Q: What does HSE06 (partly with r2SCAN force constants) + T-matrix and Boltzmann transport give for the Nb$_{\mathrm{Zn}}$ defect in ZnInGaO$_4$ (R3m) (ordered model, q = +3, n$_{def}$ = 1×10²⁰ cm⁻³, without phonon-carrier scattering) (remark: the same calculation in r2SCAN missed its lab check on dopants that give free carriers; the defect's scattering is probably a little low; the real, disordered material conducts heat much less well)?
A: The mean defect scattering rate of 0.5 THz phonons is 0.067 ns⁻¹ and the mean defect scattering rate of 1 THz phonons is 1.7 ns⁻¹.

Task: estimate the PBEsol (partly with r2SCAN force constants) + T-matrix and Boltzmann transport result for interstitial Zn in α-Ga2O3 (R-3c) (charge +2, no free-carrier scattering, 1e20 defects/cm³) (remark: the same calculation in r2SCAN missed its lab check on dopants that give free carriers; the defect's scattering is probably a little low).
Answer: mean defect scattering rate of 1.5 THz phonons 6.3 ns⁻¹, mean defect scattering rate of 2 THz phonons 23 ns⁻¹, mean defect scattering rate of 3 THz phonons 200 ns⁻¹, mean defect scattering rate of 4 THz phonons 120 ns⁻¹, mean defect scattering rate of 6 THz phonons 130 ns⁻¹ and mean defect scattering rate of 8 THz phonons 170 ns⁻¹

Task: estimate the HSE06 (partly with r2SCAN force constants) + T-matrix and Boltzmann transport result for La on C's site in C (Fd-3m) (neutral, 1 unpaired electron, 1e20 defects/cm³) (remark: the same calculation in r2SCAN missed its lab check; leaves out scattering by the defect's spin or reorientation; rough, as its electronic state depends on the k-points; the force constants are rough).
Answer: mean defect scattering rate of 4 THz phonons 140 ns⁻¹, mean defect scattering rate of 6 THz phonons 400 ns⁻¹, mean defect scattering rate of 8 THz phonons 93 ns⁻¹, mean defect scattering rate of 12 THz phonons 79 ns⁻¹, mean defect scattering rate of 16 THz phonons 160 ns⁻¹ and mean defect scattering rate of 24 THz phonons 160 ns⁻¹

Task: estimate the PBEsol (partly with r2SCAN force constants) + T-matrix and Boltzmann transport result for the N$_{\mathrm{Te}}$ defect in ZnTe (charge state -1, free-carrier scattering neglected, defect concentration 1 × 10²⁰ cm⁻³) (remark: the same calculation in r2SCAN missed its lab check on dopants that give free carriers; the defect's scattering is probably a little low).
Answer: mean defect scattering rate of 0.5 THz phonons 0.14 ns⁻¹, mean defect scattering rate of 1 THz phonons 3.6 ns⁻¹, mean defect scattering rate of 1.5 THz phonons 37 ns⁻¹ and mean defect scattering rate of 2 THz phonons 87 ns⁻¹

Q: What does r2SCAN + T-matrix and Boltzmann transport give for the Ag$_{\mathrm{Si}}$ defect in 4H-SiC (4H, Si(h) site, charge state -1, 2 unpaired electrons, free-carrier scattering neglected, defect concentration 1×10²⁰ cm⁻³) (remark: this method missed its lab check on dopants that give free carriers; the defect's scattering is probably a little low; leaves out scattering by the defect's spin or reorientation; rough, as its electronic state depends on the k-points; the force constants are rough; sensitive to a small gap between the defect's levels)?
A: The mean defect scattering rate of 2 THz phonons is 5.3 ns⁻¹, the mean defect scattering rate of 3 THz phonons is 310 ns⁻¹, the mean defect scattering rate of 4 THz phonons is 440 ns⁻¹, the mean defect scattering rate of 6 THz phonons is 200 ns⁻¹, the mean defect scattering rate of 8 THz phonons is 170 ns⁻¹ and the mean defect scattering rate of 12 THz phonons is 150 ns⁻¹.

Task: estimate the HSE06 (partly with r2SCAN force constants) + T-matrix and Boltzmann transport result for Ir on Si's site in zinc-blende GeSi (F-43m) (ordered model, charge +1, no free-carrier scattering, 1e20 defects/cm³) (remark: the same calculation in r2SCAN missed its lab check on dopants that give free carriers; from a small supercell, whose images affect the defect strongly; the real, disordered material conducts heat much less well).
Answer: mean defect scattering rate of 0.5 THz phonons 0.060 ns⁻¹, mean defect scattering rate of 1 THz phonons 1.4 ns⁻¹, mean defect scattering rate of 1.5 THz phonons 19 ns⁻¹, mean defect scattering rate of 2 THz phonons 290 ns⁻¹, mean defect scattering rate of 3 THz phonons 59 ns⁻¹ and mean defect scattering rate of 4 THz phonons 60 ns⁻¹

Task: estimate the HSE06 (partly with r2SCAN force constants) + T-matrix and Boltzmann transport result for the Co$_{\mathrm{i}}$ defect in Ge (q = +1, S = 2/2, without phonon–carrier scattering, n$_{def}$ = 1×10²⁰ cm⁻³) (remark: the same calculation in r2SCAN missed its lab check on dopants that give free carriers; leaves out scattering by the defect's spin or reorientation).
Answer: mean defect scattering rate of 0.5 THz phonons 0.0087 ns⁻¹, mean defect scattering rate of 1 THz phonons 0.19 ns⁻¹, mean defect scattering rate of 1.5 THz phonons 1.6 ns⁻¹, mean defect scattering rate of 2 THz phonons 12 ns⁻¹, mean defect scattering rate of 3 THz phonons 18 ns⁻¹ and mean defect scattering rate of 4 THz phonons 52 ns⁻¹

Q: What does PBEsol (partly with r2SCAN force constants) + T-matrix and Boltzmann transport give for Ta on In's site in wurtzite InN (P63mc) (charge +2, no free-carrier scattering, 1e20 defects/cm³) (remark: the same calculation in r2SCAN missed its lab check on dopants that give free carriers; the defect's scattering is probably a little low; from a small supercell, whose images affect the defect strongly; the host's gap nearly or wholly closes in this functional)?
A: The mean defect scattering rate of 0.5 THz phonons is 0.016 ns⁻¹, the mean defect scattering rate of 1 THz phonons is 0.27 ns⁻¹, the mean defect scattering rate of 1.5 THz phonons is 1.5 ns⁻¹, the mean defect scattering rate of 2 THz phonons is 5.6 ns⁻¹, the mean defect scattering rate of 3 THz phonons is 21 ns⁻¹ and the mean defect scattering rate of 4 THz phonons is 23 ns⁻¹.

Task: estimate the HSE06 (partly with r2SCAN force constants) + T-matrix and Boltzmann transport result for the H$_{\mathrm{O}}$ defect in monoclinic ZrO$_2$ (O_3c site, defect charge +1, N$_{def}$ = 1×10²⁰ cm⁻³, scattering by carriers omitted) (remark: the same calculation in r2SCAN missed its lab check on dopants that give free carriers; the defect's scattering is probably a little low; the host's anharmonic force constants fit less well than usual).
Answer: mean defect scattering rate of 1.5 THz phonons 0.59 ns⁻¹, mean defect scattering rate of 2 THz phonons 1.9 ns⁻¹, mean defect scattering rate of 3 THz phonons 14 ns⁻¹, mean defect scattering rate of 4 THz phonons 40 ns⁻¹ and mean defect scattering rate of 6 THz phonons 51 ns⁻¹

Task: estimate the r2SCAN + T-matrix and Boltzmann transport result for the Ta$_{\mathrm{i}}$ defect in GaN (charge state +3, free-carrier scattering neglected, defect concentration 1 × 10²⁰ cm⁻³) (remark: this method missed its lab check on dopants that give free carriers; the defect's scattering is probably a little low).
Answer: mean defect scattering rate of 1 THz phonons 4.5 ns⁻¹, mean defect scattering rate of 1.5 THz phonons 130 ns⁻¹, mean defect scattering rate of 2 THz phonons 18 ns⁻¹, mean defect scattering rate of 3 THz phonons 160 ns⁻¹, mean defect scattering rate of 4 THz phonons 170 ns⁻¹ and mean defect scattering rate of 6 THz phonons 150 ns⁻¹

Task: estimate the PBEsol (partly with r2SCAN force constants) + T-matrix and Boltzmann transport result for the Zn$_{\mathrm{i}}$ defect in MgO (defect conc. 1E20/cm³, charge 0) (remark: the same calculation in r2SCAN missed its lab check).
Answer: mean defect scattering rate of 2 THz phonons 9.8 ns⁻¹, mean defect scattering rate of 3 THz phonons 380 ns⁻¹, mean defect scattering rate of 4 THz phonons 140 ns⁻¹, mean defect scattering rate of 6 THz phonons 300 ns⁻¹, mean defect scattering rate of 8 THz phonons 270 ns⁻¹ and mean defect scattering rate of 12 THz phonons 320 ns⁻¹